r2SCAN+rVV10 predicts that HfCl4 adsorbed on α-cristobalite SiO2(101) slab terminated with OCH3 at 4.9 groups/nm² (in-plane cell area 1.63 nm²) (remark: not checked against measurements) has a non-dissociative adsorption energy (negative if bound) of -1.07 eV. rev-vdW-DF2//r2SCAN+rVV10 gives HfCl4 adsorbed on a full inhibitor layer of (dimethylamino)trimethylsilane (bound by SiMe3(NMe2) → SiC5H14N* + ½ H2; 2.2 per nm²), less one molecule per cell, on bare Ru(10-10) (0.92 nm² cell) (remark: not checked against measurements; its electronic state is in doubt; r2SCAN+rVV10's magnetism here may be an artefact) a non-dissociative adsorption energy (negative if bound) of -3.23 eV. transition-state theory on HSE06-D3(BJ)//r2SCAN+rVV10 predicts that the reaction Ru(PhEt)(Et-chd) → Ru(PhEt)* + Et-chd (Ru(PhEt)(Et-chd) = (1-ethyl-1,4-cyclohexadiene)(ethylbenzene)ruthenium) on a-Si3N4 with 4.3 F/nm² and 4.3 NH/nm² (1.16 nm² supercell, gas pressure 10 Pa) (remark: r2SCAN+rVV10 missed its lab check on sticking probabilities; a higher saddle may lie on the way; a lower path may exist; an approximate top, which may be no true saddle; its edge-sharing tetrahedra may be unusually reactive; one patch of a glass that a learned potential made; the slab has a lower form) has a base-10 logarithm of the reverse rate coefficient in s⁻¹ at 250 °C of -0.1 and a log10 of the reaction probability at 250 °C of -14.7. r2SCAN+rVV10 predicts that the reaction Al(iBu)3 → Al(iBu)2* + iBu* (Al(iBu)3 = triisobutylaluminium) on bare Cu(111) slab (in-plane cell area 1.48 nm²) (remark: this method missed its lab check on barriers) has an energy barrier with respect to the adsorbed state of 0.18 eV and a transition-state level, with the zero of energy at the separated reactants of -1.66 eV.